Simulation summary

LAK predicts that orthorhombic In3 Pd3 Pt3 Sc2 Zr1 (space group Imm2, No. 44) (remark: doubtful: it includes the strain energy of another functional's geometry) has an E_mix (ref. ScPtPdIn and ZrPtPdIn, both F-43m) of -0.455 meV atom⁻¹. r2SCAN predicts that orthorhombic In3 Pd3 Pt3 Sc1 Zr2 (space group Imm2, No. 44) (remark: doubtful: the cell and its end members may not have kept one structure) has an E_mix (ref. ScPtPdIn and ZrPtPdIn, both F-43m) of 0.037 meV atom⁻¹.